Computed values

TiP2S6 (R3), neutral Ti vacancy, 36-atom cell, from the pure elements | MACE-MPA-0 (machine-learned potential) (remark: doubtful: it includes the strain energy of another functional's geometry) | energy of formation: 6.62 eV
Mg4CuZn, (100) film, about 13 Å thick, with Cd for the outermost Mg | HSE06 | WF: 3.94 eV
GaY6Te5(010) surface (C2/m), 19.2-Å-thick slab | MS1 (remark: doubtful: it includes the strain energy of another functional's geometry) | surface energy γ: 0.62 J/m²
Sc5YC2 (C2/m) | HSEsol | DOS within ~0.4 eV of E_F: 0.742 states/eV per atom | formation energy referenced to the Immm phases of Y3C and Sc3C: 20.93 meV per atom
Ti3Ru8Al5 (I4mm), neutral Al vacancy (site 5 of 5), 32-atom cell | r2SCAN | mean outward NN displacement Δr around the defect: -0.051 angstrom | largest displacement magnitude among host-lattice atoms: 0.093 angstrom
Mo2VNb(110) surface (Fm-3m), 4.4-Å-thick slab | HSE06 (remark: doubtful: it includes the strain energy of another functional's geometry) | surface energy γ: 2.87 J/m²
Ni2Cr(001) surface (I4/mmm), 21.3-Å-thick slab | r2SCAN+rVV10 | WF: 4.51 eV
HfLaSbO6(11-20) surface (P312), 10.8-Å-thick slab | TM (remark: doubtful: it includes the strain energy of another functional's geometry) | surface energy γ: 1.40 J/m²
Mo2AsS2 (P21/m), (010) surface, 4.7 Å film | PBEsol (remark: doubtful) | WF: 4.47 eV
AgIn2SbTe2 (Cmc21), (110) surface, 13.7 Å film | r2SCAN | surface energy γ: 0.23 J/m²
InIr2Hf(100) surface (I4/mmm), 4.3-Å-thick slab | r2SCAN+D3(BJ)+SOC | WF: 4.32 eV
monoclinic ScNa3F6(001) surface, 4.1-Å-thick slab | r2SCAN | CBM depth below vacuum: 0.81 eV